DFT results

Task: estimate the r2SCAN+rVV10 result for RuCpEt(CO)2 adsorbed on bare Cu(111) (coverage 1.14 × 10¹⁴ cm⁻², molecular state).
Answer: surface deformation energy 0.01 eV, E(adsorbate in adsorbed geometry) − E(relaxed free adsorbate) 0.03 eV, adsorbate-slab interaction energy, excluding deformation energies -0.85 eV and Ec^nl contribution to E_ads -0.59 eV

Q: What does r2SCAN+rVV10 give for Ru(EtCp)2 adsorbed on Ge(100)-(2×1), with one H on each dimer atom (coverage 0.78 × 10¹⁴ cm⁻², molecular state)?
A: The surface deformation energy is 0.01 eV, the E(adsorbate in adsorbed geometry) − E(relaxed free adsorbate) is 0.05 eV, the adsorbate-slab interaction energy, excluding deformation energies is -0.67 eV and the Ec^nl contribution to E_ads is -0.55 eV.